First-principles data

Task: estimate the r2SCAN result for an O atom (bonded to 2 Ga and 2 Zn; 3.12 Å from the defect) at an O vacancy (charge 0; the missing O was bonded to 2 Ga and 2 Zn; nearest metals Ga at 1.5 Å, Zn at 1.5 Å, Ga at 1.9 Å, Zn at 2.9 Å and Ga at 3.5 Å) in amorphous oxide of Ga and Zn in the atomic ratio 1:2 (remark: such values missed their lab check; a learned potential made the glass).
Answer: quadrupole coupling C_Q of ¹⁷O -2.10 MHz and field-gradient asymmetry η 0.73

Q: What does r2SCAN give for an O atom (bonded to 3 In and 1 Zn; 4.00 Å from the defect) at an O vacancy (charge 0; the missing O was bonded to 1 In and 2 Ga; nearest metals In at 1.6 Å, Ga at 1.7 Å, Ga at 2.2 Å, Zn at 3.4 Å and Zn at 3.5 Å) in amorphous In-Ga-Zn-O (In:Ga:Zn = 2:1:1) (remark: not checked against measurements; a learned potential made the glass; with the core hole its sign may differ)?
A: The initial-state O 1s binding-energy shift (relative to its element's mean in the defect-free film) is 0.23 eV and the initial-state O 1s binding-energy shift (relative to the same atom without the defect) is 0.08 eV.

Task: estimate the DD-PBE0 result for Cl_O in amorphous In-Ga oxide (In:Ga = 1:5) (on a threefold-coordinated O site with Ga neighbors at 1.83, 1.95 and 1.95 Å in the pristine host) (remark: a learned potential made the glass; not checked against measurements; one site in one model; one of its charges may have a lower form; includes a lasting rearrangement of the glass).
Answer: transition level below conduction band (+1/-1) -0.08 eV

Task: estimate the HISS result for a Si-on-N antisite defect adjacent to H in an interstitial position in β-Si3N4 (N site in a shell of 3 Si, mean radius 1.74 Å, charge states -1 and -2 with net moments of 1 μB and 0 μB respectively, the -1 state being metastable) (remark: one charge is never the lowest (negative U); the pair isn't bound at some charges; such barriers missed their lab check, and real ones can be far lower).
Answer: classical capture barrier from the configuration-coordinate curves (electron capture at charge -1) 0.20 eV, Marcus capture barrier (electron capture at charge -1) 0.30 eV and Marcus capture barrier (hole capture at charge -2) 1.41 eV

Task: estimate the HSE06 on r2SCAN+rVV10 geometries result for the antipolar Pbca phase of HfO2 with Tb substituted on 12.5% of the cation sites and 3.12% of the O sites vacant for charge compensation (fully relaxed Hf28Tb4O62 supercell, one special quasi-random structure) (remark: not checked against measurements; 4f levels left out).
Answer: calculated band gap (counting any defect levels) 5.42 eV

Q: What does r2SCAN + one-dimensional multiphonon theory with HSE06 coupling give for a F-on-O substitution adjacent to a Sn-on-Si substitution in quartz (SiO2) in P3221 (overall spin moment 1 μB when the defect charge is 0, 0 μB when it is -1, metastable arrangement when it is 0) (remark: it has rearranged away from the named sites; one vibration describes it poorly; other routes probably dominate; such values missed their lab check badly, and real capture can be far faster)?
A: The direct multiphonon capture cross-section at 300 K (hole capture at charge -1) is 1e-20 cm².

Q: What does PBEsol on r2SCAN geometries give for the recoil ejection of Pt from the surface of clean Pt(111) (recoil direction 25° off the outward surface normal, random unblocked azimuth, given to an outermost Pt atom with 9 Pt-Pt bonds to the surface, 0.80 nm² supercell, 0 K) (remark: the same calculation in r2SCAN missed its lab check on differences between elements' cohesive energies)?
A: The frozen-atom removal energy (to take neutral Pt far away with every atom frozen) is 7.94 eV.

Task: estimate the r2SCAN result for a V_O defect in the vicinity of the interface between Al2O3 and the In-terminated (001) surface of InP (0.1 Å into the amorphous Al2O3 from interface 1, the upper cation-terminated (001) face of InP against Al2O3) (remark: one site in one model; a metastable level in HSE06; includes a wider rearrangement of the stack; the same calculation in HSE06 missed its lab check).
Answer: transition level above valence band of InP (+1/0) 0.01 eV

Q: What does r2SCAN give for O-substituted cubic BN (F-43m) ([O] = 2.7×10²¹ cm⁻³, 3.12% of N sites) (periodically repeated neutral dopants, lattice constants fixed at the undoped r2SCAN values, no SOC) (remark: not checked against measurements)?
A: The calculated band gap of the undoped host is 4.990 eV.

Task: estimate the RPBE ΔSCF on r2SCAN+rVV10 geometries result for an O atom (bonded to C and Ti, and to Ir of the surface; one of 3 alike) of intact adsorbed Ti(OiPr)4 on bare Ir(111) (coverage 0.63 per nm²) (remark: its lab check passed, but had no case like this).
Answer: core-level O 1s binding energy (from the Fermi level, calibrated to one measured line) 531.35 eV

Q: What does r2SCAN give for La diffusion by exchange with a vacancy in Zr in P63/mmc (substitutional on the Zr site, paired with V_Zr)?
A: The magnetic moment of La (at the transition state) is 0.01 μB, the relaxation volume (at the transition state) is -2.6 Å³ and the shortest La-Zr distance (at the transition state) is 3.14 Å.

Q: What does harmonic transition-state theory on optB88-vdW//rev-vdW-DF2 give for SiH2Cl2* dissociation to SiH2Cl* + Cl* over Si-precovered, Si-terminated NbSi2(10-12) (13.7 adatoms/nm²) (slab area 1.53 × 10⁻¹⁴ cm² per cell) (remark: the same calculation in rev-vdW-DF2 missed its lab check on clean surfaces' barriers; the surface itself rearranges; the layer has a lower arrangement that the search missed)?
A: The log10 of the backward rate constant in s⁻¹ (300 °C, per site at unit coverages) is -3.0.

Task: estimate the ωB97X-D3(BJ) result for gaseous Ga(CH3S)(CH3)2.
Answer: dipole moment 1.97 D

Q: What does PBEsol give for Cl in an interstitial position in zircon-type ZrSiO4 (in the lowest-energy configuration along its migration path) (remark: a rival form or path lies close; not checked against measurements)?
A: The relaxation volume (charge +1, Fermi level at the valence band top) is 11.0 Å³ and the relaxation volume (charge +1, Fermi level at the conduction band bottom) is 15.1 Å³.

Q: What does r2SCAN+rVV10 give for the reaction W-O + H2S → W-SH + H-O of one molecule with one W-O bond in a-WO3 (at one 1.7 Å bond picked for a low product, with the attacked W bonded to 4 O, and the leaving O to 1 W, with the molecule beside it, before it reacts) (remark: a learned potential made the glass; other bonds change too; its cells are open ones, with large voids)?
A: The Bader charge of the attacked W is 2.87 e, the Bader charge of the leaving O is -0.81 e, the Bader charge of the molecule's S is 0.11 e and the Bader charge of the transferred H is 0.05 e.

Task: estimate the HSE06 ΔSCF on r2SCAN+rVV10 geometries result for a Zr atom (bonded to 4 Cl, and to 2 O of the surface) of intact adsorbed ZrCl4 on bare a-Al2O3 (surface concentration Γ = 0.90 nm⁻²) (remark: its lab check passed, but had no case like this; one small patch, and a learned potential made the glass; its calibration, in a metal, may not carry over; at best metastable, as a reacted form is lower; less sure for a transition metal in a compound).
Answer: core-level Zr 3d5/2 binding energy (from the vacuum level of the adsorbate-free surface, calibrated to one measured line) 188.46 eV